Relaxed structures from a DFT study of C on Hf's site near the interface of amorphous HfO2 on amorphous SiO2

They can include metastable forms and reference structures, such as a clean host or a free molecule. Learned potentials proposed many of the starting structures, and made any amorphous part.

A periodic cell (CHf39O150Si35, charge +2), relaxed in r2SCAN:
225
Lattice="11 0 0 0 11 0 0 0 24.3671" pbc="T T T"
C 4.028 0.342 0.148
O 6.889 3.731 0.077
Si 7.847 2.417 0.185
Hf 7.861 7.399 0.191
O 1.104 3.367 0.468
O 0.887 8.954 0.506
Hf 4.198 7.441 0.897
O 6.833 1.313 0.952
O 9.175 2.864 1.066
Hf 10.449 4.716 1.112
O 3.365 0.361 1.212
O 6.091 8.119 1.238
Hf 10.624 10.3 1.259
O 8.937 8.814 1.389
O 8.633 5.925 1.541
Hf 7.157 10.143 1.546
O 8.879 0.232 1.881
Hf 2.098 2.14 2.001
O 3.101 8.79 2.126
O 0.303 1.116 2.246
O 0.607 5.835 2.265
O 3.356 6.375 2.436
O 4.144 3.092 2.578
O 5.508 10.852 2.767
Hf 5.755 1.946 2.9
O 0.134 9.086 2.922
Hf 9.293 1.88 3.027
O 7.453 2.947 3.063
O 9.813 4.097 3.19
Hf 1.667 7.555 3.163
Hf 7.906 4.973 3.308
O 1.428 3.323 3.37
Hf 9.291 8.291 3.427
O 7.47 9.253 3.36
Hf 3.516 10.185 3.459
O 5.972 5.373 3.579
O 2.547 0.926 3.692
Hf 4.03 4.984 3.71
O 8.189 0.611 4.289
Hf 0.375 4.951 4.329
O 8.279 6.696 4.356
O 10.86 7.048 4.36
O 2.184 5.883 4.595
O 2.591 8.668 4.619
O 5.584 1.526 4.819
Hf 6.54 10.199 4.901
O 10.161 2.216 5.003
Hf 1.29 1.914 5.085
O 4.543 10.113 5.143
O 3.846 3.715 5.296
O 9.362 9.086 5.289
O 7.699 4.429 5.463
O 6.101 8.179 5.455
O 4.5 6.173 5.552
O 0.397 0.104 5.652
O 1.286 3.81 5.807
Hf 6.577 6.236 5.795
Hf 9.276 0.234 5.979
O 10.208 5.26 6.009
Hf 9.889 7.271 6.211
Hf 4.098 8.307 6.171
Hf 4.541 2.165 6.449
O 2.509 1.566 6.644
Hf 9.17 3.533 6.576
Hf 2.774 5.082 6.597
O 7.349 10.581 6.656
O 8.461 1.743 7.052
O 8.103 6.838 7.077
O 0.518 7.972 7.117
Hf 0.879 10.007 7.24
O 3.179 6.945 7.447
O 2.825 9.671 7.38
O 4.966 0.483 7.528
O 6.02 2.84 7.636
O 9.849 10.294 7.719
O 3.494 3.623 7.927
O 5.11 8.683 7.9
O 0.027 2.993 7.954
O 1.296 5.435 8.021
O 5.907 5.752 8.013
Hf 6.857 0.918 8.234
O 8.832 4.22 8.412
Hf 1.855 2.191 8.565
O 0.932 0.415 8.681
Hf 1.712 7.352 8.816
Hf 7.846 6.017 8.951
Hf 4.089 10.282 8.976
Hf 10.846 4.573 9.219
Hf 5.16 3.971 9.276
O 9.843 6.441 9.251
Hf 4.951 7.319 9.363
O 3.387 1.228 9.48
O 0.462 8.897 9.544
O 8.483 1.107 9.609
O 6.166 10.398 9.577
O 3.225 8.423 9.669
Hf 10.129 10.767 9.713
O 6.982 7.557 9.822
O 3.858 5.721 9.907
O 6.002 2.159 10.067
O 1.405 3.473 10.248
O 6.922 4.6 10.175
O 1.115 6.222 10.498
Hf 7.987 2.866 10.603
O 9.103 9.242 10.641
O 9.854 3.668 10.862
Hf 10.443 7.643 10.903
O 4.018 3.592 11.005
Hf 7.103 9.317 11.028
O 10.863 0.886 11.103
O 3.926 10.535 11.239
O 5.162 8.294 11.285
Hf 4.203 1.621 11.409
Hf 2.616 5.019 11.465
Hf 0.276 2.586 11.915
O 9.008 6.632 11.912
O 7.376 10.895 12.136
Si 4.217 9.266 12.205
O 2.375 1.875 12.328
O 7.87 2.424 12.463
O 0.393 7.926 12.562
O 5.441 1.538 12.904
O 1.046 4.33 12.959
O 3.514 5.895 12.965
O 7.299 8.209 12.996
O 2.972 8.661 13.028
Si 7.008 1.167 13.056
Si 8.435 7.054 13.347
O 5.261 9.731 13.387
Si 1.874 1.422 13.849
O 0.332 1.866 13.774
O 2.07 10.857 13.985
Si 0.102 7.639 14.121
O 7.736 5.876 14.19
Si 6.186 8.659 14.165
O 9.662 4.177 14.266
O 9.498 7.817 14.307
Si 0.259 4.585 14.422
Si 4.329 6.039 14.354
O 5.371 7.301 14.395
Si 2.368 9.346 14.389
O 7.422 0.895 14.582
O 5.071 4.613 14.589
O 0.473 6.164 14.618
O 2.796 2.216 14.885
O 1.015 8.675 14.94
Si 8.419 4.765 15.167
O 7.048 9.368 15.331
O 3.455 9.309 15.582
O 3.434 6.304 15.694
O 7.219 3.829 15.764
O 0.717 3.91 15.811
Si 7.62 10.857 15.782
Si 5.596 3.937 15.976
O 4.93 2.488 16.295
O 9.151 10.96 16.31
Si 3.378 2.037 16.386
O 9.157 5.441 16.436
O 3.053 0.537 16.861
O 0.254 1.497 16.881
O 6.726 0.301 17.043
Si 0.874 2.999 17.134
Si 3.317 9.97 17.056
O 5.041 4.882 17.196
Si 4.138 6.244 17.165
O 2.477 2.948 17.384
O 5.212 7.432 17.421
Si 9.951 0.738 17.493
O 2.257 9.106 17.92
O 4.663 9.896 17.878
Si 8.873 5.788 17.983
O 7.5 6.566 18.104
Si 6.105 10.423 18.226
O 9.106 1.901 18.285
O 3.004 6.511 18.294
O 0.138 3.551 18.48
O 10.062 6.713 18.536
Si 6.372 7.578 18.541
O 6.973 9.087 18.538
O 10.294 10.658 18.65
O 8.697 4.44 18.85
Si 2.495 7.905 18.992
Si 9.673 3.193 19.102
O 5.952 0.347 19.523
O 1.141 7.615 19.763
Si 10.581 7.336 19.92
O 5.851 7.191 20.037
O 3.553 8.421 20.125
Si 9.832 10.319 20.162
O 9.839 8.72 20.33
O 8.346 10.846 20.546
Si 6.967 0.655 20.705
O 9.674 2.951 20.733
O 7.182 2.239 20.78
Si 4.652 7.658 21.015
O 10.316 6.289 21.137
O 10.847 0.075 21.174
Si 8.339 2.94 21.656
O 3.927 6.404 21.721
O 6.208 0.217 22.084
O 7.814 4.41 22.08
O 5.319 8.683 22.125
O 1.266 1.851 22.534
O 5.155 4.253 22.525
Si 0.607 0.325 22.557
O 2.485 4.284 22.593
Si 10.521 6.73 22.682
O 0.896 7.598 22.683
O 1.785 10.199 22.712
Si 3.854 5.201 22.792
Si 5.956 9.9 22.916
O 8.428 2.078 23.063
Si 6.599 4.669 23.127
O 9.259 7.574 23.224
Si 1.852 3.057 23.391
Si 1.691 8.751 23.496
O 6.639 6.203 23.587
O 3.97 1.377 23.684
O 10.611 5.442 23.692
O 3.195 8.296 23.819
O 10.689 0.225 23.872
O 7.202 9.525 23.867
O 4.834 10.414 24.191
O 3.158 2.382 24.32
O 3.93 5.711 24.309

A periodic cell (CHf39O150Si35), relaxed in r2SCAN:
225
Lattice="11 0 0 0 11 0 0 0 24.3671" pbc="T T T"
O 6.892 3.783 0.048
C 3.98 0.052 0.135
O 5.144 10.294 0.144
Si 7.818 2.45 0.182
O 3.157 2.622 0.186
Hf 7.906 7.401 0.163
O 0.904 3.315 0.476
O 0.846 8.969 0.468
Hf 4.205 7.51 0.877
O 6.817 1.365 0.956
O 9.132 2.886 1.079
Hf 10.488 4.664 1.098
O 6.136 8.054 1.244
O 3.522 0.361 1.345
Hf 10.632 10.337 1.264
O 8.969 8.817 1.376
Hf 7.124 10.118 1.496
O 8.616 5.965 1.582
O 8.847 0.237 1.829
Hf 2.237 2.189 1.897
O 3.077 8.816 2.118
O 0.259 1.129 2.344
O 0.632 5.851 2.25
O 3.4 6.42 2.438
O 4.21 3.175 2.643
Hf 5.77 1.954 2.848
O 0.146 9.086 2.915
O 5.603 10.836 2.851
Hf 9.335 1.863 2.976
O 7.436 2.976 3.069
O 9.829 4.102 3.183
Hf 1.682 7.583 3.156
O 1.488 3.361 3.349
Hf 7.928 4.976 3.274
O 7.493 9.223 3.326
Hf 9.306 8.269 3.377
Hf 3.564 10.247 3.392
O 6.007 5.443 3.644
O 2.612 0.97 3.689
Hf 4.057 5.018 3.7
O 8.219 0.601 4.262
Hf 0.415 4.952 4.29
O 10.882 7.048 4.349
O 8.312 6.687 4.377
O 2.212 5.901 4.599
O 2.598 8.695 4.617
O 5.605 1.554 4.803
Hf 6.56 10.196 4.842
Hf 1.296 1.937 4.987
O 10.157 2.241 5.004
O 4.562 10.123 5.122
O 3.907 3.778 5.335
O 9.373 9.084 5.262
O 6.124 8.197 5.438
O 7.701 4.424 5.474
O 0.398 0.117 5.572
O 4.506 6.227 5.562
Hf 6.584 6.25 5.729
O 1.317 3.812 5.795
Hf 9.282 0.253 5.94
O 10.234 5.255 5.991
Hf 4.108 8.328 6.133
Hf 9.882 7.268 6.169
Hf 4.556 2.164 6.4
Hf 9.176 3.543 6.525
O 2.518 1.575 6.587
Hf 2.786 5.101 6.582
O 7.359 10.596 6.63
O 8.478 1.748 7.047
O 8.102 6.82 7.065
O 0.505 7.984 7.113
Hf 0.898 10.018 7.131
O 2.831 9.671 7.37
O 4.967 0.487 7.524
O 3.184 6.963 7.453
O 6.021 2.83 7.634
O 9.882 10.286 7.679
O 3.485 3.627 7.938
O 5.116 8.689 7.89
O 0.05 2.987 7.964
O 1.291 5.453 8.02
O 5.882 5.736 8.044
Hf 6.872 0.903 8.191
O 8.854 4.219 8.39
Hf 1.871 2.188 8.497
O 0.959 0.392 8.611
Hf 1.706 7.372 8.798
Hf 7.839 5.992 8.924
Hf 4.086 10.286 8.953
Hf 10.853 4.569 9.203
Hf 5.163 3.964 9.255
O 9.825 6.428 9.285
Hf 4.95 7.32 9.337
O 3.378 1.225 9.477
O 8.485 1.075 9.596
O 0.452 8.892 9.579
O 6.176 10.39 9.566
O 3.225 8.432 9.668
Hf 10.171 10.73 9.663
O 6.982 7.536 9.822
O 3.852 5.731 9.917
O 5.996 2.148 10.074
O 1.421 3.485 10.242
O 6.941 4.568 10.164
O 1.118 6.234 10.498
Hf 7.994 2.83 10.584
O 9.103 9.238 10.629
O 9.858 3.645 10.852
Hf 10.436 7.63 10.906
O 10.897 0.878 11.046
O 4.027 3.598 11.003
Hf 7.107 9.312 10.999
O 3.935 10.54 11.237
O 5.169 8.295 11.289
Hf 4.222 1.626 11.381
Hf 2.62 5.024 11.439
Hf 0.298 2.574 11.869
O 9.005 6.639 11.954
Si 4.219 9.268 12.197
O 7.355 10.864 12.162
O 2.392 1.874 12.319
O 7.877 2.39 12.452
O 0.386 7.925 12.572
O 5.436 1.54 12.905
O 1.016 4.325 12.955
O 3.501 5.885 12.976
O 7.29 8.222 13.022
O 2.966 8.663 13.016
Si 6.997 1.153 13.06
Si 8.428 7.076 13.377
O 5.234 9.735 13.406
O 0.331 1.857 13.741
Si 1.874 1.422 13.829
O 2.06 10.856 13.984
Si 0.096 7.637 14.126
O 7.728 5.905 14.234
Si 6.169 8.671 14.177
O 9.637 4.182 14.3
O 9.497 7.84 14.334
Si 0.241 4.578 14.414
Si 4.318 6.042 14.359
O 5.356 7.308 14.408
Si 2.366 9.345 14.378
O 7.387 0.902 14.604
O 5.072 4.622 14.604
O 0.453 6.159 14.623
O 2.789 2.212 14.879
O 1.021 8.667 14.944
Si 8.415 4.793 15.206
O 7.015 9.387 15.357
O 3.447 9.308 15.577
O 3.425 6.302 15.704
O 0.71 3.903 15.802
O 7.214 3.856 15.805
Si 7.602 10.871 15.81
Si 5.588 3.945 15.993
O 4.922 2.489 16.294
O 9.144 10.975 16.312
Si 3.368 2.034 16.38
O 9.162 5.482 16.463
O 3.041 0.535 16.856
O 0.246 1.498 16.886
O 6.752 0.313 17.106
Si 0.866 3.001 17.132
Si 3.316 9.968 17.052
O 5.018 4.877 17.213
Si 4.118 6.242 17.181
O 2.471 2.949 17.375
Si 9.931 0.759 17.504
O 5.185 7.43 17.454
O 4.678 9.907 17.839
O 2.269 9.103 17.927
Si 8.867 5.84 18.009
O 7.458 6.553 18.109
O 9.089 1.95 18.253
O 2.98 6.503 18.302
Si 6.103 10.421 18.27
O 0.138 3.562 18.477
O 10.011 6.822 18.558
Si 6.344 7.571 18.58
O 6.959 9.073 18.556
O 10.26 10.7 18.678
O 8.722 4.487 18.866
Si 2.506 7.908 19.013
Si 9.668 3.217 19.105
O 5.896 0.292 19.593
O 1.15 7.609 19.772
Si 10.583 7.391 19.955
O 5.842 7.191 20.078
O 3.577 8.43 20.121
Si 9.824 10.395 20.216
O 9.927 8.799 20.405
O 8.291 10.804 20.543
O 9.642 2.951 20.718
Si 6.918 0.606 20.782
O 7.157 2.189 20.796
O 10.3 6.306 21.125
Si 4.641 7.666 21.067
O 10.742 0.286 21.196
Si 8.312 2.923 21.652
O 3.878 6.415 21.725
O 7.778 4.397 22.018
O 6.213 0.177 22.177
O 5.306 8.678 22.178
O 5.139 4.299 22.504
O 1.518 10.019 22.491
Si 0.617 0.379 22.559
O 1.358 1.852 22.596
O 2.449 4.313 22.673
Si 10.523 6.675 22.693
Si 3.817 5.208 22.815
O 0.969 7.401 22.766
Si 5.953 9.863 23.035
O 8.414 2.091 23.069
Si 6.59 4.7 23.087
O 9.326 7.611 23.213
O 3.511 0.336 23.447
Si 1.967 3.025 23.543
O 6.697 6.239 23.504
Si 1.636 8.713 23.457
O 10.476 5.37 23.667
O 3.174 8.388 23.815
O 7.306 9.441 23.832
O 10.743 0.296 23.915
O 3.98 5.793 24.301

A periodic cell (CHf39O150Si35), relaxed in r2SCAN:
225
Lattice="11 0 0 0 11 0 0 0 24.3671" pbc="T T T"
Si 8.156 2.48 0.148
Hf 7.768 7.459 0.197
O 1.906 2.917 0.27
O 0.911 8.96 0.546
O 7.255 1.363 0.975
O 4.368 1.616 0.954
Hf 4.123 7.24 0.967
O 9.429 2.956 1.078
Hf 10.305 4.944 1.246
O 5.993 7.675 1.242
Hf 0.329 10.633 1.445
O 8.834 8.725 1.452
O 8.579 5.953 1.586
Hf 7.573 10.33 1.628
O 2.28 0.25 1.668
O 9.366 0.209 1.951
Hf 2.401 2.316 2.106
O 0.532 6.011 2.345
O 3.187 8.723 2.42
O 3.196 6.294 2.485
O 5.625 10.919 2.634
O 4.3 3.327 2.705
O 0.399 1.584 2.796
Hf 5.812 2.031 2.813
O 7.457 3.091 2.995
O 0.196 9.142 2.96
Hf 9.385 1.998 3.071
Hf 3.645 10.487 3.09
O 9.793 4.219 3.277
O 1.679 3.669 3.392
Hf 7.839 5.057 3.42
Hf 1.649 7.659 3.365
Hf 9.346 8.356 3.415
O 7.509 9.344 3.407
O 5.93 5.508 3.735
Hf 3.945 5.048 3.837
O 2.886 1.232 3.927
O 8.156 0.706 4.178
Hf 0.373 5.046 4.395
O 8.262 6.806 4.431
O 10.796 7.101 4.432
O 5.579 1.512 4.745
O 2.144 6.012 4.76
Hf 6.419 10.273 4.835
O 4.394 10.03 4.893
Hf 1.269 2.015 4.962
O 2.131 8.743 5.047
O 10.056 2.359 5.077
O 9.446 9.169 5.275
O 0.301 0.23 5.381
O 3.849 3.797 5.428
O 7.665 4.491 5.496
O 6.055 8.268 5.466
O 4.433 6.286 5.619
O 1.232 3.862 5.842
Hf 6.488 6.337 5.8
Hf 9.227 0.304 5.908
O 10.16 5.322 6.095
Hf 9.76 7.319 6.239
Hf 4.008 8.355 6.157
Hf 4.421 2.098 6.372
O 2.411 1.593 6.623
Hf 9.133 3.572 6.58
Hf 0.988 9.839 6.635
O 7.303 10.627 6.563
Hf 2.716 5.08 6.722
O 8.403 1.768 7.051
O 8.009 6.863 7.136
O 0.401 7.957 7.203
O 2.815 9.634 7.38
O 4.914 0.419 7.459
O 3.153 6.957 7.542
O 9.867 10.232 7.541
O 5.905 2.783 7.602
O 5.072 8.665 7.884
O 10.986 3.002 7.985
O 3.389 3.593 8.005
O 5.827 5.715 8.043
O 1.224 5.495 8.082
O 0.98 0.156 8.242
Hf 6.806 0.912 8.183
O 8.783 4.18 8.47
Hf 1.669 1.977 8.613
Hf 1.651 7.421 8.846
Hf 7.776 5.961 8.973
Hf 4.033 10.272 8.961
Hf 5.083 3.926 9.239
Hf 10.82 4.582 9.236
O 9.756 6.414 9.34
Hf 4.896 7.31 9.342
Hf 10.274 10.652 9.435
O 3.332 1.174 9.486
O 6.127 10.381 9.543
O 8.468 1.05 9.566
O 3.197 8.45 9.707
O 0.435 8.903 9.692
O 6.931 7.516 9.836
O 3.827 5.715 9.945
O 5.961 2.108 10.036
O 6.862 4.541 10.18
O 1.41 3.566 10.264
O 0.268 1.129 10.386
Hf 7.976 2.812 10.521
O 1.084 6.286 10.554
O 9.082 9.259 10.555
O 9.832 3.611 10.871
Hf 10.381 7.646 10.95
O 3.997 3.563 11.016
Hf 7.099 9.315 10.953
O 5.154 8.283 11.296
O 3.911 10.522 11.266
Hf 4.232 1.598 11.383
Hf 2.595 5.016 11.428
Hf 0.305 2.537 11.776
O 8.996 6.614 12.021
Si 4.2 9.241 12.208
O 7.317 10.828 12.155
O 2.387 1.799 12.294
O 7.897 2.34 12.393
O 0.299 8.047 12.618
O 5.45 1.541 12.914
O 0.966 4.23 12.912
Si 7.01 1.135 13.039
O 3.434 5.841 13.022
O 7.277 8.209 13.027
O 2.968 8.59 13.035
Si 8.398 7.066 13.428
O 5.198 9.723 13.427
O 0.258 1.657 13.571
Si 1.821 1.306 13.763
O 2.03 10.752 13.979
Si 0.054 7.635 14.149
Si 6.143 8.65 14.166
O 9.588 4.141 14.269
Si 0.187 4.542 14.344
O 7.693 5.892 14.279
Si 4.294 6.016 14.372
O 5.331 7.283 14.39
O 9.46 7.815 14.413
Si 2.369 9.257 14.404
O 0.413 6.118 14.525
O 7.459 0.866 14.569
O 5.056 4.597 14.598
O 2.69 2.105 14.848
O 1.043 8.57 15.01
Si 8.381 4.741 15.198
O 6.989 9.355 15.352
O 3.458 9.255 15.603
O 0.692 3.839 15.701
O 7.194 3.776 15.77
O 3.46 6.278 15.759
Si 7.606 10.829 15.778
Si 5.572 3.888 15.964
O 4.881 2.437 16.219
Si 3.337 1.965 16.324
O 9.139 10.85 16.329
O 9.131 5.393 16.474
O 0.247 1.43 16.788
O 3.053 0.48 16.868
O 6.721 0.323 17.033
Si 0.857 2.941 17.025
Si 3.336 9.916 17.076
O 5.058 4.81 17.218
Si 4.195 6.2 17.212
O 2.453 2.905 17.306
Si 9.982 0.654 17.464
O 5.298 7.362 17.472
O 4.695 9.87 17.885
Si 8.909 5.713 18.038
O 2.306 9.046 17.968
O 9.121 1.824 18.221
O 7.597 6.572 18.246
Si 6.131 10.431 18.227
O 0.124 3.519 18.351
O 3.085 6.47 18.361
O 7.028 9.104 18.482
O 10.17 6.537 18.593
Si 6.445 7.594 18.595
O 10.419 10.64 18.651
O 8.685 4.335 18.848
Si 9.705 3.11 19.029
Si 2.556 7.858 19.059
O 5.988 0.333 19.546
O 1.201 7.541 19.813
Si 10.643 7.237 19.964
O 5.943 7.31 20.113
Si 9.897 10.237 20.14
O 3.594 8.399 20.19
O 9.873 8.633 20.242
O 8.393 10.753 20.409
O 9.849 2.832 20.633
Si 7.067 0.6 20.694
O 7.357 2.17 20.79
Si 4.721 7.695 21.104
O 10.368 6.257 21.22
O 10.799 10.94 21.269
Si 8.56 2.868 21.613
O 4.075 6.367 21.748
O 8.078 4.363 21.96
O 6.418 0.177 22.112
O 5.296 8.769 22.213
O 1.421 1.725 22.259
O 2.882 4.001 22.416
O 5.431 4.212 22.412
Si 0.714 0.265 22.553
Si 4.086 5.076 22.73
O 1.814 10.064 22.651
Si 10.574 6.686 22.779
O 0.985 7.497 22.78
O 8.722 2.07 23.041
Si 6.865 4.668 22.992
Si 5.901 9.998 23.034
Si 2.399 2.647 23.128
O 3.756 1.539 23.194
O 9.332 7.54 23.331
O 6.836 6.207 23.358
Si 1.736 8.704 23.561
O 10.679 5.375 23.759
O 3.245 8.289 23.938
O 10.981 0.367 23.983
O 7.063 9.527 24.074
O 4.857 10.829 24.098
C 4.332 1.014 24.205
O 7.165 3.756 24.331
O 4.06 5.556 24.261

A periodic cell (CHf39O150Si35, charge -2), relaxed in r2SCAN:
225
Lattice="11 0 0 0 11 0 0 0 24.3671" pbc="T T T"
O 6.923 3.607 0.029
O 3.261 2.608 0.127
Hf 8.016 7.278 0.126
Si 7.928 2.331 0.177
O 5.332 9.795 0.206
O 0.806 8.942 0.435
O 1.003 3.288 0.538
C 3.202 0.312 0.618
Hf 4.336 7.749 0.846
O 7.016 1.195 0.97
O 9.225 2.792 1.075
Hf 10.547 4.645 1.127
O 1.968 0.399 1.196
O 6.346 7.843 1.339
Hf 0 10.545 1.325
O 8.671 5.705 1.433
O 8.98 8.579 1.427
Hf 7.201 9.905 1.454
O 3.998 0.782 1.634
O 9.099 0.061 1.927
Hf 2.39 2.353 1.969
O 3.166 8.976 2.143
O 0.617 5.928 2.265
O 3.474 6.569 2.44
O 4.264 3.298 2.611
Hf 5.722 1.871 2.67
O 0.224 1.375 2.811
O 0.274 9.171 2.925
O 5.707 10.722 2.912
Hf 9.264 1.815 3.004
O 7.364 2.989 2.972
O 9.842 4.111 3.228
Hf 7.933 4.946 3.179
Hf 1.77 7.671 3.151
O 1.576 3.56 3.356
Hf 9.415 8.363 3.375
O 7.574 9.199 3.366
Hf 3.635 10.389 3.457
O 6.029 5.505 3.635
Hf 4.063 5.099 3.674
O 2.665 1.1 3.838
O 8.167 0.606 4.308
Hf 0.407 5.059 4.279
O 8.371 6.695 4.279
O 10.939 7.148 4.395
O 2.236 5.98 4.607
O 2.635 8.76 4.643
O 5.518 1.603 4.665
Hf 6.602 10.183 4.821
Hf 1.171 1.994 4.883
O 10.028 2.276 5.102
O 4.594 10.177 5.197
O 3.911 3.849 5.34
O 9.373 9.141 5.324
O 7.68 4.433 5.437
O 6.137 8.228 5.426
O 0.339 0.173 5.581
O 4.533 6.277 5.561
Hf 6.608 6.284 5.594
O 1.274 3.859 5.779
Hf 9.234 0.328 5.997
O 10.21 5.309 5.997
Hf 4.12 8.353 6.128
Hf 9.863 7.321 6.171
Hf 4.499 2.152 6.281
Hf 9.137 3.598 6.498
O 2.455 1.618 6.554
Hf 2.762 5.13 6.557
O 7.323 10.647 6.665
O 8.068 6.807 7.034
O 8.415 1.819 7.113
O 0.475 8.034 7.15
Hf 0.875 10.069 7.104
O 3.172 6.989 7.449
O 2.801 9.684 7.383
O 4.915 0.53 7.534
O 5.934 2.853 7.579
O 9.868 10.325 7.708
O 3.425 3.67 7.947
O 5.103 8.717 7.903
O 0.042 3.013 7.997
O 1.258 5.5 8.021
O 5.823 5.744 8.115
Hf 6.816 0.953 8.192
Hf 1.861 2.211 8.435
O 8.847 4.249 8.406
O 0.951 0.404 8.617
Hf 1.693 7.408 8.79
Hf 7.801 5.995 8.899
Hf 4.05 10.315 8.942
Hf 5.132 3.979 9.204
Hf 10.837 4.604 9.205
O 9.779 6.457 9.31
Hf 4.931 7.341 9.337
O 3.341 1.25 9.491
O 8.459 1.075 9.626
O 0.433 8.911 9.632
O 6.141 10.415 9.582
O 3.21 8.459 9.682
Hf 10.165 10.739 9.676
O 6.97 7.553 9.827
O 3.797 5.772 9.922
O 5.98 2.163 10.045
O 6.925 4.566 10.16
O 1.408 3.526 10.263
O 1.085 6.259 10.5
Hf 7.986 2.844 10.579
O 9.082 9.249 10.647
O 9.843 3.662 10.868
Hf 10.416 7.637 10.915
O 4.019 3.622 10.993
Hf 7.085 9.335 10.982
O 10.886 0.891 11.067
O 5.162 8.308 11.307
O 3.919 10.561 11.251
Hf 4.213 1.652 11.356
Hf 2.603 5.042 11.409
Hf 0.295 2.597 11.851
O 9.002 6.64 12.001
Si 4.205 9.287 12.197
O 7.335 10.854 12.201
O 2.39 1.875 12.321
O 7.853 2.39 12.454
O 0.374 7.92 12.595
O 5.417 1.549 12.902
O 1.012 4.334 12.965
O 3.493 5.886 12.972
O 7.283 8.232 13.047
O 2.948 8.677 13.011
Si 6.974 1.159 13.07
Si 8.422 7.095 13.41
O 5.207 9.744 13.425
O 0.325 1.88 13.739
Si 1.859 1.424 13.818
O 2.011 10.854 14
Si 0.087 7.629 14.143
Si 6.152 8.683 14.182
O 9.629 4.167 14.283
O 7.736 5.925 14.287
Si 4.317 6.037 14.341
Si 0.233 4.565 14.411
O 5.345 7.311 14.407
O 9.493 7.857 14.371
Si 2.349 9.346 14.376
O 7.347 0.92 14.63
O 5.086 4.621 14.589
O 0.425 6.147 14.648
O 2.785 2.191 14.879
O 1.026 8.644 14.965
Si 8.428 4.779 15.21
O 6.985 9.405 15.373
O 3.444 9.314 15.563
O 3.426 6.275 15.693
O 7.223 3.841 15.799
O 0.699 3.877 15.8
Si 7.594 10.88 15.825
Si 5.597 3.933 15.973
O 4.927 2.479 16.275
O 9.153 10.965 16.287
Si 3.373 2.023 16.373
O 9.22 5.41 16.471
O 3.066 0.529 16.874
O 0.261 1.463 16.896
Si 3.353 9.96 17.044
Si 0.864 2.975 17.128
O 6.808 0.308 17.171
O 5.029 4.855 17.2
Si 4.138 6.223 17.159
O 2.472 2.938 17.367
O 5.213 7.408 17.401
Si 9.93 0.732 17.501
O 4.738 9.892 17.783
O 2.328 9.093 17.938
Si 8.904 5.807 18.003
O 7.491 6.521 18.012
O 9.085 1.941 18.212
O 3.019 6.484 18.291
Si 6.146 10.372 18.3
O 0.136 3.536 18.472
Si 6.375 7.515 18.532
O 6.997 9.013 18.533
O 10.037 6.79 18.565
O 10.233 10.676 18.683
O 8.727 4.469 18.878
Si 2.574 7.89 19.018
Si 9.663 3.186 19.095
O 5.907 0.148 19.672
O 1.205 7.59 19.738
O 5.87 7.078 20.002
Si 10.65 7.338 19.96
O 3.663 8.389 20.11
Si 9.855 10.346 20.241
O 9.997 8.749 20.405
O 8.317 10.699 20.59
O 9.629 2.874 20.689
O 7.151 2.042 20.841
Si 6.921 0.454 20.883
O 10.434 6.208 21.095
Si 4.722 7.586 21.054
O 10.79 0.261 21.182
Si 8.314 2.815 21.649
O 3.925 6.348 21.687
O 7.752 4.276 21.996
O 5.459 8.533 22.136
O 6.242 0.018 22.274
O 1.603 10.108 22.541
Si 0.625 0.407 22.58
O 1.399 1.871 22.61
O 5.117 4.247 22.591
Si 10.658 6.599 22.673
O 1.027 7.458 22.676
O 2.465 4.377 22.76
Si 3.858 5.251 22.894
O 8.511 2.001 23.053
Si 6.603 4.586 23.115
O 9.409 7.461 23.141
Si 6.065 9.659 23.14
O 6.763 6.116 23.499
Si 1.664 8.748 23.45
Si 2.021 3.035 23.57
O 10.691 5.312 23.669
O 3.184 8.395 23.758
O 7.539 9.263 23.757
O 10.696 0.327 23.89
O 4.078 5.949 24.319
